DFT results

DFT-PBEsol gives a neutral Zn vacancy defect in monoclinic Zn2Ag7Ca3 (C2/m) (36-atom cell, from the pure elements) (remark: doubtful) a ΔEf of 0.8 eV.

SOGGA11 gives neutral antisite P on the Sb sublattice (next to 4 Ga) in triclinic AlGa5P2Sb4 (P1) (24-atom cell, from the pure elements) a ΔEf of -0.6 eV.

SevenNet-0 (machine-learned potential) gives a neutral Co interstitial in CaRuCoSi2 (I-4m2) (25-atom cell, from the pure elements) a ΔEf of 1.7 eV.

DFT-HSE06 gives a neutral Au vacancy defect in cubic TaAu3Se4 (P-43m) (32-atom cell, from the pure elements) (remark: doubtful: it includes the strain energy of another functional's geometry) a ΔEf of 0.5 eV.

mBEEF predicts that a neutral Se vacancy defect (site 2 of 3) in triclinic PdSe6Br2 (P-1) (27-atom cell, from the pure elements) (remark: doubtful: it includes the strain energy of another functional's geometry) has a ΔEf of 0.9 eV.

DFT-r2SCAN gives a neutral Se vacancy (site 1 of 3) in Cd3ZnSSe3 (Pm) (32-atom cell, from the pure elements) a ΔEf of 2.5 eV.

rVV10 gives a neutral Ti vacancy defect (site 2 of 2) in trigonal SnTiS2Se2 (P3m1) (48-atom cell, from the pure elements) (remark: doubtful: the cell, or its vacuum, may be too small for this result) a ΔEf of 5.1 eV.

DFT-PBEsol predicts that a neutral Hf vacancy defect in hexagonal InIrHf (P-62m) (27-atom cell, from the pure elements) has a ΔEf of 3.3 eV.

vdW-DF-C09 predicts that a neutral Sn vacancy defect in half-Heusler SnPtMg (24-atom cell, from the pure elements) (remark: doubtful: it includes the strain energy of another functional's geometry) has a ΔEf of 2.9 eV.

DFT (LDA) gives a neutral Bi vacancy (next to 8 Bi, 2 Ca and 2 La) in CaLaBi6 (P4/mmm) (32-atom cell, from the pure elements) (remark: doubtful: it includes the strain energy of another functional's geometry) a ΔEf of 0.8 eV.

DFT-HSE06 gives a neutral N interstitial in Ca3Ag2Al9 (C2/m) (28-atom cell, from the pure elements) (remark: doubtful: it includes the strain energy of another functional's geometry) a ΔEf of -0.7 eV.

mBEEF gives a neutral Cd vacancy defect (next to 4 S) in rhombohedral Cd6S4SeTe (R3) (24-atom cell, from the pure elements) (remark: doubtful: it includes the strain energy of another functional's geometry) a ΔEf of 4.2 eV.

DFT-HSE06 predicts that a neutral Al vacancy (site 4 of 6) in Re4Al11 (P-1) (30-atom cell, Re-rich) (remark: doubtful: it includes the strain energy of another functional's geometry) has a ΔEf of 2.4 eV.

DFT-r2SCAN predicts that a neutral Rb vacancy in Rb2PtH4 (P42/mnm) (56-atom cell, from the pure elements) has a ΔEf of 4.2 eV.

DFT (LDA) predicts that a neutral Sn vacancy defect (site 6 of 6) in monoclinic ordered Sn0.375Ge0.5625Si0.0625 (Cm) (32-atom cell, from the pure elements) (remark: doubtful: it includes the strain energy of another functional's geometry) has a ΔEf of 2.0 eV.

DFT-PBEsol predicts that neutral antisite Sb on the Ga sublattice (site 2 of 5) in triclinic Ga5InP3Sb3 (P1) (24-atom cell, from the pure elements) (remark: doubtful) has a ΔEf of 1.6 eV.

DFT-HSE06 gives a neutral Rh vacancy defect in hexagonal RhCr2N (P-6m2) (36-atom cell, from the pure elements) (remark: doubtful: it includes the strain energy of another functional's geometry) a ΔEf of 3.5 eV.

DFT-PBEsol gives a neutral As vacancy defect in hexagonal Ta3B2As (P6_3/mmc) (36-atom cell, from the pure elements) a ΔEf of 3.0 eV.

DFT-r2SCAN predicts that a neutral He interstitial defect in monoclinic CoBaS2O8 (C2/m) (36-atom cell, from the pure elements) has a ΔEf of 0.2 eV.

DFT-r2SCAN gives a neutral Br vacancy defect in tetragonal Tl6SBr4 (P4/mnc) (44-atom cell, from the pure elements) a ΔEf of 3.3 eV.

DFT-PBEsol gives neutral antisite Sn on the Zr sublattice in cubic SnAuZr6 (Pm-3) (32-atom cell, from the pure elements) a ΔEf of 0.3 eV.

DFT-HSE06 gives a neutral In vacancy (site 2 of 2) in In2Al2P3As (P3m1) (32-atom cell, from the pure elements) (remark: doubtful: it includes the strain energy of another functional's geometry) a ΔEf of 4.8 eV.

DFT-r2SCAN gives a neutral Ag vacancy defect (site 9 of 9) in triclinic Ag9BS6 (P1) (32-atom cell, from the pure elements) a ΔEf of 0.5 eV.

DFT-HSE06 gives neutral antisite Mg on the Si sublattice (site 1 of 2) in orthorhombic MgSiO3 (Imm2) (30-atom cell, from the pure elements) (remark: doubtful: it includes the strain energy of another functional's geometry) a ΔEf of 6.6 eV.